DFT results

Cd2SnO4 [Pbam], on the r2SCAN structure; G0W0 from HSE06; theoretical min. direct gap 2.69 eV
cubic GaMo4S8; HSEsol; theoretical min. direct gap 0.79 eV